DFT results

the gas-phase ligand exchange In(CH3)3 + Si2H6 → InH(CH3)2 + CH3SiH2SiH3 by transition-state theory with Eckart tunneling on r²SCAN-D4//ωB97X-D3(BJ) (remark: not checked against measurements) -> log10 of the bimolecular rate constant in cm³/(molecule·s) at 100 °C (high-pressure limit) -30.6, log10 of the bimolecular rate constant in cm³/(molecule·s) at 200 °C (high-pressure limit) -27.3, log10 of the bimolecular rate constant in cm³/(molecule·s) at 300 °C (high-pressure limit) -25.1, log10 of the bimolecular rate constant in cm³/(molecule·s) at 400 °C (high-pressure limit) -23.6
clean copper (111) surface, reaction [C4H10N]* + Hf(NMe2)4 → NMe2* + [C4H10N]Hf(NMe2)3 (Hf(NMe2)4 = tetrakis(dimethylamido)hafnium) at a full inhibitor layer of butylamine (bound by BuNH2 → C4H10N* + ½ H2; 6.1 per nm²), less one molecule per cell,, cell footprint 1.48 nm², gas pressure set to 10 Pa by transition-state theory on optB88-vdW//r²SCAN+rVV10 (remark: not checked against measurements; a higher saddle may lie on the way; an inhibitor lifts off the surface, over an unknown barrier; from a constrained structure, not a true saddle; includes a rearrangement of the surface; the top may be a constrained point on the way into the layer; with estimated vibrations) -> Arrhenius Ea of the reaction from the adsorbed state at 250 °C 1.71 eV, log10 of the rate constant from the adsorbed state in s⁻¹ at 250 °C -6.5, log kb (base 10, backward reaction, s⁻¹) at 250 °C 7.2, log10 of the fraction of impinging molecules that react at 250 °C -18.4
gallium(III) arsenide, H_i defect, energetically preferred configuration in each charge state by HSE06 -> minimum eigenvalue of the elastic dipole tensor P(q = -1), electron chemical potential at the VBM (positive for a defect that expands the host) 0.8 eV, elastic dipole P_mid (intermediate eigenvalue, positive for outward expansion of the crystal), charge -1, EF = VBM 1.7 eV, largest principal value of the elastic dipole tensor in charge state -1 with the Fermi level at the VBM (positive for lattice expansion) 1.7 eV
CH2CHCHCH(ads) → CH2CHCHC(ads) + H(ads) on the Ru(10-11) surface by r²SCAN+rVV10//rev-vdW-DF2 (remark: the same calculation in rev-vdW-DF2 missed its lab check) -> activation barrier relative to the adsorbed reactant 0.22 eV
the CsCl-type IrAl(110) / 3.2 O atoms per nm² / CsCl-type IrAl(110) junction, listed from the bottom up, close-packed rows parallel by LAK + Landauer transport (remark: the same calculation in r2SCAN missed its lab check on sharp joins of pure metals; an idealized interface) -> resistance–area product (RA) 5.59 fΩ m², average electron reflection coefficient 61.2 %, ballistic Landauer conductance per unit area 0.1095 ×10¹⁵ S/m²
one Br atom filling a monovacancy 2.2 Å beneath the Ir(111) surface by BEEF-vdW on rescaled rev-vdW-DF2 geometries (remark: the same calculation in rev-vdW-DF2 missed its lab check on pure metals) -> Br-for-Ir substitutional energy with μ(Br) = E(HBr, gas) − ½E(H2, gas) and μ(Ir) = E(solid Ir) per atom 4.58 eV, segregation energy E_seg with respect to the same type of site at a depth of 4.4 Å (negative if this site is favoured) -0.34 eV
rutile SnO2 [P42/mnm], Sc on Sn's site, charge -1, no free-carrier scattering, 1e20 defects/cm³ by PBEsol (partly with r²SCAN force constants) + T-matrix and Boltzmann transport (remark: the same calculation in r2SCAN missed its lab check on dopants that give free carriers; the defect's scattering is probably a little low) -> 300 K lattice thermal conductivity k⊥c 30.2 W m-1 K-1, c-axis lattice thermal conductivity κL at 300 K 42.9 W m-1 K-1
Al2SiO5 layer on the (0001) surface of GaN, model's 3 N atoms bonded to three Ga and one H in the GaN in a stack by PBEsol on HSE06 geometries (remark: atoms' shifts narrowly missed their lab check; one small model of the interface) -> average initial-state nitrogen 1s core-level binding energy shift with respect to the mean line position within the GaN 0.17 eV, minimum initial-state N 1s core-level shift relative to the mean line inside the GaN -0.01 eV, maximum nitrogen 1s binding-energy shift neglecting final-state relaxation, relative to the GaN-interior mean 0.27 eV
first intermediate in the aqueous cleavage of the Si-O bond of Si(OSiH3)2(SiH3)-OSiH3 (a cluster model of silicon's native oxide) by HF with H3O⁺, 3 further explicit waters, etchant at 1 mol/L, its parts already together, associative path; at this point: adduct by B3LYP-D4/C-PCM -> internuclear distance of the scissile Si–O bond to the leaving group 1.672 Å, length of the new Si-F bond 1.687 Å, bond angle between the newly attached and departing groups 95 °
a 4-atom Ir cluster on graphene, unreacted with the surface by r²SCAN+rVV10 in VASP (remark: this method missed its lab check) -> energy of the heaped or upright form less the flat-lying form -1.02 eV
Mg-substituted ZnO in the rocksalt structure (Mg cation-site fraction 50%), stress-free, Zn24Mg24O48 SQS supercell, one configuration by HSE06 on r²SCAN+rVV10 geometries (remark: not checked against measurements) -> ΔEv relative to wurtzite (anion alignment) 0.48 eV, ΔEc relative to wurtzite (anion-aligned) 0.85 eV
bare Si(100), with buckled dimers (p(2×2)), band of the symmetric C-H stretch of CH3 bonded to N (the higher in wavenumber of 2 such; one mode per cell) at the reacting site after the step Hf(NEtMe)4 → Hf(NEtMe)3* + NEtMe*, 1.2 nm² cell by rev-vdW-DF2 (remark: not checked against measurements; the product may have lower forms) -> integrated IR absorption intensity per cell, polarised along the surface normal 0.1 km/mol
4H-carborundum, (As_Si–N_i) defect complex, 4H polytype, charge +1, spin 1/2, on the quasi-cubic site of Si, about C1 symmetry, nucleus: C with 1 N at 1.35 Å, 1 Si at 1.80 Å and 1 As at 1.84 Å, with the most spin by r²SCAN on HSE06 geometries -> integrated spin magnetization in the atom's Voronoi volume 0.671 electrons
dissociation of TiOCl into TiCl and O in the gas phase by CCSD(T)//ωB97X-D3(BJ) (remark: not checked against measurements; some of this molecule's thresholds have a large triples correction) -> D_0 7.22 eV
Ge(100)-(2×1):H with one H per dimer atom, etch step (*Ge)2(*GeH)GeH + CF2(g) → (*Ge)2GeH-CF2-*GeH (CF2 inserting into the Ge-Ge dimer bond), 1.28 nm² slab model by HSE06-D3(BJ)//r²SCAN+rVV10 with a ωB97M-V cluster correction (remark: not checked against measurements) -> energy change on adsorption of the intact reactant (negative if bound) -0.16 eV, E_rxn (product minus isolated reactants) -1.94 eV
monoclinic hafnium dioxide [P2_1/c], O_i defect, charge -1, spin 1/2, about C1 symmetry, nucleus: O with 1 O at 2.03 Å and 3 Hf at 2.08 to 2.20 Å, 2.03 Å from the atom with the most spin by HSE06 (remark: this charge is never the stable one) -> p contribution to the site's PAW-sphere spin magnetisation 0.329 electrons
a-InGaZnO4 (low density, 5.53 g/cc), In atom (bonded to 5 O at 2.11 to 2.15 Å), melt-quench model no. 6, without defects by r²SCAN (remark: such values missed their lab check, which had only other elements; a learned potential made the glass) -> ¹¹⁵In quadrupolar coupling constant C_Q 188 MHz, quadrupole asymmetry parameter η 0.64
a free-standing (-101) film of 8 cation layers cut from monoclinic (P21/c) Hf0.5Zr0.5O2, Hf and Zr in alternate planes, with 3 HF taken up on each face per 35 Å² cell by r²SCAN+rVV10 (remark: not checked against measurements) -> surface stress σs parallel to the 5.21 Å side of the cell (+ tensile, − compressive) 1.97 N/m, in-plane surface stress normal to the 5.21 Å lattice vector (positive = tensile) -0.03 N/m, absolute off-diagonal component of the surface stress tensor, with one axis along the 5.21 Å cell edge 0.01 N/m
amorphous Al2O3 on an amorphous In3GaZn2O8 substrate, Al atom (bonded to 4 O at 1.77 to 1.91 Å and 1 N at 1.99 Å; bonded to the added N; 5.1 Å into the amorphous Al2O3 from the interface) at an O vacancy with added N (charge -1; 5.3 Å into the amorphous Al2O3 from the interface) in a stack by HSE06 ΔSCF (remark: atoms' shifts narrowly missed their lab check; one small model of the interface; the frozen core made Al's shifts 12% off in test molecules) -> Al 2p BE shift (reference: mean peak position inside the amorphous Al2O3, defect absent) -1.15 eV
gas-phase reaction YMe3 → YMe2 + Me by ωB97M(2)//PBE0-D3(BJ) (remark: not checked against measurements) -> enthalpy of bond dissociation at 298 K 268.6 kJ mol⁻¹
wurtzite CoO(0001) with 5.7 bridging OH per nm² (a model of native cobalt oxide), reaction HfCl4 → HfCl3* + Cl* at a full inhibitor layer of butanethiol (bound by BuSH + OH* → C4H9S* + H2O; 5.7 per nm²), less one molecule per cell,, slab cell with a surface area of 1.40 nm² by optB88-vdW//r²SCAN+rVV10 (remark: not checked against measurements; from a constrained structure, not a true saddle; the top may be a constrained point on the way into the layer; this method nearly closes the oxide's gap) -> ETS − E(separated reactants) 0.35 eV, change in transition-state energy due to the inhibitor (inhibited − uninhibited, most favorable site on each) 2.90 eV
cleavage of the Ge-H bond in GeH(GeH3)(OH)-H (Ge cluster model) by aqueous OH⁻, 1 M etchant, 3 more waters treated explicitly, associative channel by PBE0-D3(BJ)/SMD//B3LYP-D4 (remark: this method missed its lab check) -> free energy of the product complex with respect to the isolated reactants at 25 °C 5.5 kJ mol⁻¹
interstitial O in amorphous In-Ga-O with an In/Ga atomic ratio of 3/1, site of a peroxide dumbbell at defect charge 0, one O lying 1.96 Å from Ga and 2.20 Å from In, its partner 1.88 Å from Ga and 2.56 Å from In by DD-PBE0 (remark: a learned potential made the glass; not checked against measurements, and a related check on crystals missed; a single hole may be bound too weakly; one site in one model) -> (0/-) CTL below the CBM 0.59 eV, (-/2-) CTL below the CBM 1.40 eV, (0/-) CTL above the VBM 2.43 eV, (-/2-) CTL above the VBM 1.62 eV
electron-impact cracking of GeCl(OH) gas to Ge(OH)⁺ + Cl + 2e⁻ by ωB97M-V//ωB97X-D3(BJ) (remark: not checked against measurements) -> thermodynamic threshold (T = 0 K) 11.07 eV